Computed values

formula, space group, case, method, remark, result
WRuCoNi, Pmmm, +2% (001) biaxial strain, rev-vdW-DF2, -, mean density of states in a window of roughly ±0.2 eV centred on E_F 0.806 states/eV per atom; average Fermi velocity 2.609 10⁵ m/s; spin polarisation near the Fermi level -30.38 %; highest spin moment of any atom 0.552 μB
TiAl3, Pm-3m, constrained to the TiRu3 lattice, r²SCAN, -, mean density of states in a window of roughly ±0.2 eV centred on E_F 0.503 states/eV per atom; average Fermi velocity 5.699 10⁵ m/s
ordered Ba0.5Ca0.5, Fd-3m, -, LDA, doubtful, mean density of states in a window of roughly ±0.2 eV centred on E_F 1.461 states/eV per atom; average Fermi velocity 2.021 10⁵ m/s
ZrPdSn, P63mc, -, HSE06, -, mean density of states in a window of roughly ±0.2 eV centred on E_F 0.194 states/eV per atom
ScZrPSe, R3m, -, HISS, -, mean density of states in a window of roughly ±0.2 eV centred on E_F 0.190 states/eV per atom; average Fermi velocity 3.919 10⁵ m/s
MgPd2Ag3, P6/mmm, -, MGGAC, -, mean density of states in a window of roughly ±0.2 eV centred on E_F 0.285 states/eV per atom
SrMg2Sn2, I4/mmm, uniaxial strain ∥ [110]: +1.2%, HSE06, -, "mean density of states in a window of roughly ±0.2 eV centred on E_F 0.236 states/eV per atom; energy difference ΔE with respect to the unstrained lattice 0.560 meV/atom; uniaxial stress (+ tensile, − compressive) 0.526 GPa"
RbLiZnF6, P312, uniaxial strain ∥ [0001]: -1.5%, PBEsol, "doubtful: the average over energy may be far from the value at the Fermi level itself, and can even change the other way", mean density of states in a window of roughly ±0.2 eV centred on E_F 1.251 states/eV per atom
1T-VS2, P-3m1, +1.12% shear strain between [11-20] and [0001], PBEsol+SOC, -, mean density of states in a window of roughly ±0.2 eV centred on E_F 0.620 states/eV per atom; highest spin moment of any atom 0.539 μB; maximum on-site orbital magnetic moment (absolute value) 0.006 μB
HfRuRhGa, F-43m, +4.5% (001) biaxial strain, HSE06, -, mean density of states in a window of roughly ±0.2 eV centred on E_F 0.078 states/eV per atom; energy difference ΔE with respect to the unstrained lattice 72.18 meV/atom; average in-plane stress (tensile positive) 16.24 GPa
SnGe4C, Imm2, at 3 GPa, PBEsol+D3(BJ), -, mean density of states in a window of roughly ±0.2 eV centred on E_F 0.145 states/eV per atom
C15 YbCo2, -, +1% (001) biaxial strain, PBEsol+SOC, 4f moments left out, mean density of states in a window of roughly ±0.2 eV centred on E_F 1.405 states/eV per atom; highest spin moment of any atom 1.358 μB; maximum on-site orbital magnetic moment (absolute value) 0.108 μB